Simulation summary

Crystal & Symmetry & Case & Theory & Remark & Result \\
\hline
orthorhombic InAgTe$_{2}$ & Pna2$_{1}$, #33 & substitutional lead on the indium site, 1 out of 8 & r2SCAN & - & a-axis length 7.943 Å; unit-cell parameter b 9.202 Å; c-axis lattice parameter 7.568 Å; ⟨d⟩ from the doped site to its 4 NNs 3.014 Å; per-atom volume change ΔV/V$_{0}$ 1.323 % \\
orthorhombic ordered Ta$_{0.25}$Nb$_{0.75}$W & Pmmm, #47 & substitutional molybdenum on the tungsten site (next to 8 Nb), 6.25% Mo substitution & r2SCAN & - & a-axis length 3.228 Å; unit-cell parameter b 4.563 Å; c-axis lattice parameter 9.124 Å; ⟨d⟩ from the doped site to its 8 NNs 2.792 Å; per-atom volume change ΔV/V$_{0}$ 0.002 % \\
Y6BiSe5 & C2/m & Te substituting for Se (site 2 of 3), 1 in 15 & r2SCAN & - & a-axis length 7.197 Å; unit-cell parameter b 12.48 Å; c-axis lattice parameter 7.225 Å; ⟨d⟩ from the doped site to its 6 NNs 3.103 Å; per-atom volume change ΔV/V$_{0}$ 1.234 % \\
antiperovskite Sm$_3$InN & - & point defect Tl$_{\mathrm{In}}$, 1-in-8 replacement & PBEsol & - & a-axis length 4.913 Å; ⟨d⟩ from the doped site to its 12 NNs 3.476 Å; per-atom volume change ΔV/V$_{0}$ 0.022 % \\
SnGe11 & C222 & Pb substituting for Sn, 1 in 4 & r2SCAN & - & a-axis length 5.761 Å; unit-cell parameter b 17.28 Å; c-axis lattice parameter 5.762 Å; ⟨d⟩ from the doped site to its 4 NNs 2.653 Å; per-atom volume change ΔV/V$_{0}$ 0.412 % \\
monoclinic RuTaSi & P2$_{1}$/m, #11 & - & r2SCAN & - & a-axis length 6.409 Å; unit-cell parameter b 3.732 Å; c-axis lattice parameter 10.99 Å; ρ$_{calc}$ 11.76 g/cm3; avg. NN distance r$_{NN}$ 2.485 Å; β (conventional cell) 90.86 deg \\
cubic PtCo$_{4}$Mo & F$\bar{4}$3m, #216 & - & PBEsol & - & a-axis length 6.524 Å \\
stannite-type ZnCu$_{2}$SiSe$_{4}$ & - & substitutional gallium on the zinc site, 1 out of 4 & r2SCAN & - & a-axis length 5.582 Å; c-axis lattice parameter 10.97 Å; ⟨d⟩ from the doped site to its 4 NNs 2.549 Å; per-atom volume change ΔV/V$_{0}$ 1.126 % \\
triclinic ScSb$_{3}$Se$_{4}$Te$_{2}$ & P1, #1 & - & r2SCAN+D3(BJ) & - & a-axis length 4.049 Å; unit-cell parameter b 7.098 Å; c-axis lattice parameter 10.10 Å \\
hexagonal ScLuO$_{3}$ & P6$_{3}$/mmc, #194 & - & HSE06 & - & a-axis length 3.521 Å; c-axis lattice parameter 12.33 Å; ρ$_{calc}$ 6.721 g/cm3; avg. NN distance r$_{NN}$ 2.096 Å; closest atom–atom distance 2.033 Å \\
titanite-type CaGe2O5 & C2/c & As substituting for Ge (6-fold site), 25% As & r2SCAN & - & a-axis length 6.569 Å; unit-cell parameter b 8.900 Å; c-axis lattice parameter 6.977 Å; ⟨d⟩ from the doped site to its 6 NNs 1.963 Å; per-atom volume change ΔV/V$_{0}$ 2.650 % \\
rhombohedral Zn$_{2}$AgMg$_{4}$Sr & R$\bar{3}$m, #166 & substitutional cadmium on the silver site, 1 out of 4 & r2SCAN & - & a-axis length 4.668 Å; c-axis lattice parameter 29.42 Å; ⟨d⟩ from the doped site to its 8 NNs 2.884 Å; per-atom volume change ΔV/V$_{0}$ 0.716 % \\
tetragonal BiInMg$_{2}$ & P4/mmm, #123 & substitutional tin on the bismuth site, 1 out of 8 & r2SCAN & - & a-axis length 4.839 Å; c-axis lattice parameter 4.227 Å; ⟨d⟩ from the doped site to its 12 NNs 3.230 Å; per-atom volume change ΔV/V$_{0}$ -0.677 % \\
monoclinic V$_{3}$Ta$_{3}$O$_{13}$ & Cm, #8 & - & HSE06 & - & a-axis length 12.75 Å; unit-cell parameter b 3.817 Å; c-axis lattice parameter 10.19 Å \\
trigonal In$_{2}$NP & P3m1, #156 & - & r2SCAN & - & a-axis length 3.846 Å; c-axis lattice parameter 25.41 Å \\
monoclinic RhInNa$_{2}$O$_{4}$ & P2/m, #10 & - & r2SCAN & - & a-axis length 5.466 Å; unit-cell parameter b 3.179 Å; c-axis lattice parameter 5.622 Å \\
triclinic In$_{6}$PAs$_{2}$Sb$_{3}$ & P1, #1 & substitutional tin on the indium site (site 5 of 6), 1 out of 12 & r2SCAN & - & a-axis length 4.479 Å; unit-cell parameter b 7.777 Å; c-axis lattice parameter 11.79 Å; ⟨d⟩ from the doped site to its 4 NNs 2.764 Å; per-atom volume change ΔV/V$_{0}$ 1.047 % \\
cubic Al$_{2}$CuRh & Fm$\bar{3}$m, #225 & - & r2SCAN & - & a-axis length 5.948 Å \\
La5Cu2Bi & I4/mcm & Ca substituting for La (12-fold site), 1 in 20 & r2SCAN & - & a-axis length 8.425 Å; c-axis lattice parameter 13.53 Å; ⟨d⟩ from the doped site to its 12 NNs 3.577 Å; per-atom volume change ΔV/V$_{0}$ -0.014 % \\
monoclinic Pd$_{4}$Pt$_{6}$Si$_{5}$ & C2, #5 & substitutional cobalt on the platinum site (site 5 of 6), 1 out of 12 & r2SCAN & - & a-axis length 5.591 Å; unit-cell parameter b 29.15 Å; c-axis lattice parameter 3.952 Å; ⟨d⟩ from the doped site to its 4 NNs 2.341 Å; per-atom volume change ΔV/V$_{0}$ -1.283 % \\
Sc6GeS5 & C2/m & - & r2SCAN & - & a-axis length 6.448 Å; unit-cell parameter b 11.18 Å; c-axis lattice parameter 6.449 Å; ρ$_{calc}$ 3.809 g/cm3; avg. NN distance r$_{NN}$ 2.629 Å; β (conventional cell) 109.4 deg \\
monoclinic ScY$_{3}$La$_{2}$Te$_{6}$ & C2/m, #12 & substitutional bismuth on the yttrium site (site 2 of 2), 11.1% Bi substitution & PBEsol & - & a-axis length 19.24 Å; unit-cell parameter b 4.395 Å; c-axis lattice parameter 8.565 Å; ⟨d⟩ from the doped site to its 6 NNs 3.264 Å; per-atom volume change ΔV/V$_{0}$ 1.634 % \\
monoclinic Zn$_{2}$RuLa$_{4}$ & C2/m, #12 & substitutional nickel on the ruthenium site, 1 out of 4 & r2SCAN & - & a-axis length 11.78 Å; unit-cell parameter b 5.245 Å; c-axis lattice parameter 7.878 Å; ⟨d⟩ from the doped site to its 8 NNs 2.906 Å; per-atom volume change ΔV/V$_{0}$ -0.556 % \\
tetragonal ZrHf$_{2}$C$_{3}$ & I4/mmm, #139 & - & r2SCAN & - & a-axis length 3.298 Å; c-axis lattice parameter 13.99 Å; ρ$_{calc}$ 10.56 g/cm3; avg. NN distance r$_{NN}$ 2.318 Å; closest atom–atom distance 2.311 Å \\
rhombohedral ScF$_{3}$ & R$\bar{3}$c, #167 & - & PBEsol & - & a-axis length 5.669 Å; c-axis lattice parameter 13.91 Å \\
monoclinic Sn$_{3}$O$_{4}$ & P2$_{1}$/c, #14 & substitutional lithium on the tin site (3-fold site), 16.7% Li substitution & r2SCAN+D3(BJ) & - & a-axis length 7.602 Å; unit-cell parameter b 4.895 Å; c-axis lattice parameter 5.766 Å; ⟨d⟩ from the doped site to its 3 NNs 1.870 Å; per-atom volume change ΔV/V$_{0}$ -5.798 % \\
tetragonal CdCs$_{3}$Cl$_{5}$ & I4/mcm, #140 & substitutional lithium on the cadmium site, 1 out of 4 & r2SCAN & - & a-axis length 9.217 Å; c-axis lattice parameter 15.11 Å; ⟨d⟩ from the doped site to its 4 NNs 2.366 Å; per-atom volume change ΔV/V$_{0}$ -1.381 % \\
cubic CoTi$_{2}$ & Fd$\bar{3}$m, #227 & substitutional scandium on the titanium site (6-fold site), 1 out of 16 & r2SCAN & - & a-axis length 11.23 Å; ⟨d⟩ from the doped site to its 6 NNs 2.605 Å; per-atom volume change ΔV/V$_{0}$ 1.622 % \\
Co3Pd & P63/mmc & - & r2SCAN & - & a-axis length 5.174 Å; c-axis lattice parameter 4.108 Å; ρ$_{calc}$ 9.878 g/cm3; avg. NN distance r$_{NN}$ 2.470 Å; closest atom–atom distance 2.430 Å \\
SrPt2CuGa & I-4m2 & Ag substituting for Cu, 1 in 5 & r2SCAN & - & a-axis length 4.235 Å; c-axis lattice parameter 10.96 Å; ⟨d⟩ from the doped site to its 4 NNs 2.679 Å; per-atom volume change ΔV/V$_{0}$ 1.444 % \\
orthorhombic MoMg$_{3}$N$_{4}$ & Pmn2$_{1}$, #31 & substitutional sulfur on the nitrogen site (site 3 of 3), 1 out of 16 & r2SCAN & - & a-axis length 6.789 Å; unit-cell parameter b 5.895 Å; c-axis lattice parameter 5.298 Å; ⟨d⟩ from the doped site to its 4 NNs 2.382 Å; per-atom volume change ΔV/V$_{0}$ 3.926 % \\
monoclinic NbCrSr$_{2}$O$_{6}$ & C2/m, #12 & substitutional nitrogen on the oxygen site (5-fold site), 1 out of 18 & r2SCAN & not the ground state & a-axis length 9.640 Å; unit-cell parameter b 5.562 Å; c-axis lattice parameter 5.587 Å; ⟨d⟩ from the doped site to its 2 NNs 1.906 Å; per-atom volume change ΔV/V$_{0}$ -0.220 % \\